First-principles data

compound & space group & method & remark & enthalpy of mixing ΔH_mix from the P4/mmm end members BaPd2As2 and BaPd2Bi2 [meV/atom] \\
\hline
BaPd2BiAs & P4mm & SevenNet-0 (machine-learned potential) & doubtful: it relaxed to a cell whose proportions differ from the given one's by over 8% & -9.524 \\